Computed values

At the DFT-HSE06 level, Sr on Hf's site next to W on Hf's site in HfZrO4 (Pc) (polar orthorhombic phase, Hf and Zr in alternate (001) planes, charge -2, spin 1, about C1 symmetry, nucleus: W with 7 O at 2.00 to 2.20 Å, part of the defect and with the most spin) (remark: transition-metal guests' couplings missed their lab check; much of the isotropic part may be the PAW potential's error; the PAW potential made test molecules' isotropic parts too large; the orbital term is left out, and may be large; the isotropic part lacks core polarization; in a test radical the isotropic part was over 25% off the all-electron value) shows an isotropic ¹⁸³W hyperfine coupling a of -182 MHz.